Computed values

Q: What does MACE-MPA-0 (machine-learned potential) give for Pt2Nb (#227) (at the lattice parameters of NbCo2) (remark: without LO-TO splitting)?
A: The maximum zone-center phonon frequency (no LO-TO splitting) is 480 cm-1.